First-principles data

Task: estimate the r2SCAN result for intermetallic TiRh₄ (space group I4/m).
Answer: E_form -0.47 eV/atom